With r²SCAN+rVV10 on r²SCAN geometries, we obtain for amorphous Ga$_{2}$O$_{3}$ with one added Ir atom (charge state +2, averaged over cells) (remark: not checked against measurements; a learned potential made the glass; charge or spin leaves the guest in some cells; a lower path may be missing; the glass settles at the lowest site, which raises the barrier) a migration barrier over 10 Å from the lowest-energy site of 4.09 eV.